Simulation summary

| crystal | symmetry | theory | result | lab value |
|---|---|---|---|---|
| cubic LiPd6Pb | No. 225 | DFT (r2SCAN) | density 11.24 g/cm³; energy above competing phases 36 meV/atom; cohesive energy 3.89 eV/atom; states at Fermi level 0.79 per eV per atom | - |
| monoclinic ZrVO4(111) surface | No. 13 | DFT (r2SCAN) | surface energy 1.25 J/m² | - |
| tetragonal Fe2BeSi(100) surface | No. 139 | DFT (r2SCAN) | adsorption energy of O by r2SCAN -1.27 eV; adsorption energy of N by r2SCAN -0.75 eV; adsorption energy of N less that of O by r2SCAN 0.515 eV | - |
| triclinic La12Ga20O47Te | No. 1 | hybrid DFT (HSE06) | formation energy -2.53 eV per atom | - |
| stannite Cu2ZnSiTe4 | - | HSEsol | computed band gap 1.08 eV | band gap 1.47 eV (tetragonal) |
| orthorhombic Pt2PdSi(111) surface | No. 62 | DFT (r2SCAN) | surface energy 1.61 J/m² | - |
| orthorhombic BaSn2O5 | No. 64 | hybrid DFT (HSE06) | computed band gap 3.33 eV | - |
| hexagonal Mg7Ga | No. 187 | DFT (r2SCAN) | shear modulus 20 GPa; Young's modulus 52 GPa | - |
| trigonal Pd3Au2Bi(11-20) surface | No. 164 | RPA, on RPBE's structures | adsorption energy of OH in the RPA 0.93 eV | - |
| chalcopyrite CuGaS2 | I-42d | derived from HSE06, and from the study of doping limits (r2SCAN, against HSE06's band edges) | span between the two doping limits 1.77 eV | - |
| cubic Sr6In2O(211) surface | No. 225 | DFT (r2SCAN) | work function 2.58 eV | - |
| tetragonal LaNiSi3 | No. 107 | DFT (r2SCAN) | density 5.52 g/cm³; energy above competing phases 1 meV/atom; cohesive energy 5.18 eV/atom; states at Fermi level 0.21 per eV per atom | - |